Simulation summary

r2SCAN predicts that the (110) surface of full-Heusler SnHfNi2 (Fm-3m) (top layer SnHfNi2, then SnHfNi2) has a WF of 4.22 eV.
r2SCAN gives the (100) surface of In5IrYb (P4/mmm) (top layer half a plane of In, then YbIrIn2) a WF of 4.05 eV.